DFT results

compound & space group & functional & remark & result \\
\hline
CaAuF$_{5}$ & P$\bar{1}$ & r2SCAN & - & C11 119 GPa; C12 1.5 GPa; C13 11.0 GPa; C22 22.1 GPa; C23 18.8 GPa; C33 46.0 GPa \\
Y$_{2}$Zr$_{2}$O$_{7}$ & C2/m & r2SCAN & - & C11 274 GPa; C12 99.8 GPa; C13 98.2 GPa; C22 118 GPa; C23 74.6 GPa; C33 165 GPa \\
Pd$_{2}$InO$_{4}$ & I4$_{1}$/a & r2SCAN & - & C11 283 GPa; C12 130 GPa; C13 107 GPa; C33 241 GPa; C44 65.5 GPa; C66 69.0 GPa \\
AgNbS4 & P1 & r2SCAN & - & C24 1.7 GPa; C25 -8.9 GPa; C26 -10.9 GPa; C34 -4.9 GPa; C35 -12.5 GPa; C36 -1.9 GPa \\
YSc$_{2}$GaN & P4/mmm & r2SCAN & - & C11 228 GPa; C12 60.9 GPa; C13 41.2 GPa; C33 237 GPa; C44 71.6 GPa; C66 94.8 GPa \\
HfZr$_{3}$O$_{8}$ & P$\bar{1}$ & r2SCAN & - & C45 10.1 GPa; C46 -0.6 GPa; C56 0.7 GPa \\
Zr$_{2}$Fe$_{3}$Ni$_{4}$ & C2/m & r2SCAN & - & C44 76.0 GPa; C55 18.8 GPa; C66 78.6 GPa; C15 -10.0 GPa; C25 17.2 GPa; C35 7.4 GPa \\
Ba$_{2}$Bi$_{2}$O$_{5}$ & P2$_{1}$/c & r2SCAN & - & C46 -8.5 GPa \\
CaLaAgTe$_{3}$ & P2$_{1}$/m & r²SCAN+rVV10 & - & C11 54.1 GPa; C12 27.7 GPa; C13 30.0 GPa; C22 90.3 GPa; C23 28.6 GPa; C33 69.6 GPa \\
CaCl$_{2}$ & Pbca & r2SCAN & - & C44 19.3 GPa; C55 15.8 GPa; C66 15.1 GPa \\
Ti8NiAu3 & P4/mmm & r2SCAN & - & C11 234 GPa; C12 79.6 GPa; C13 130 GPa; C33 176 GPa; C44 91.2 GPa; C66 49.6 GPa \\
SnO$_{2}$ & Pbcn & r2SCAN & - & C44 93.3 GPa; C55 119 GPa; C66 141 GPa \\
Sc$_{2}$MnCo$_{5}$B$_{2}$ & P4/mbm & r2SCAN & - & C11 313 GPa; C12 106 GPa; C13 103 GPa; C33 308 GPa; C44 130 GPa; C66 117 GPa \\
Ba$_{3}$GeS$_{5}$ & Pnma & r²SCAN+rVV10 & - & C44 21.2 GPa; C55 20.8 GPa; C66 21.6 GPa \\
CrB$_{4}$ & Immm & r2SCAN & - & C44 229 GPa; C55 267 GPa; C66 295 GPa \\
ScPt$_{5}$B & P4/mmm & r2SCAN & elastically unstable & C11 329 GPa; C12 252 GPa; C13 147 GPa; C33 401 GPa; C44 -26.6 GPa; C66 194 GPa \\
LaWN3 & Ama2 & r2SCAN & - & C44 18.9 GPa; C55 83.9 GPa; C66 82.3 GPa \\
Rh$_{3}$Ga$_{2}$Al & P4/mmm & r2SCAN & - & C11 316 GPa; C12 163 GPa; C13 162 GPa; C33 317 GPa; C44 98.0 GPa; C66 99.0 GPa \\
K$_{3}$Fe$_{2}$O$_{4}$ & Fdd2 & r²SCAN+U & - & C44 32.2 GPa; C55 35.6 GPa; C66 35.5 GPa \\
C$_{10}$H$_{16}$CoO$_{10}$ & P$\bar{1}$ & r²SCAN+U+rVV10 & - & C24 -2.1 GPa; C25 0.2 GPa; C26 10.2 GPa; C34 -1.1 GPa; C35 23.8 GPa; C36 1.9 GPa \\
Ru2Rh3 & C2/m & r2SCAN & - & C44 232 GPa; C55 170 GPa; C66 231 GPa; C15 39.7 GPa; C25 0.2 GPa; C35 -43.4 GPa \\
Cr$_{6}$GaSi & Pm$\bar{3}$ & r2SCAN & - & C11 261 GPa; C12 10.2 GPa; C44 115 GPa \\
C$_{7}$H$_{14}$ClNO$_{6}$ & P$\bar{1}$ & r²SCAN+rVV10 & - & C44 5.0 GPa; C55 9.0 GPa; C66 7.3 GPa; C14 0.2 GPa; C15 -2.2 GPa; C16 -0.4 GPa \\
Mg5PdAu2 & Pbam & r2SCAN & - & C44 42.8 GPa; C55 32.7 GPa; C66 7.8 GPa \\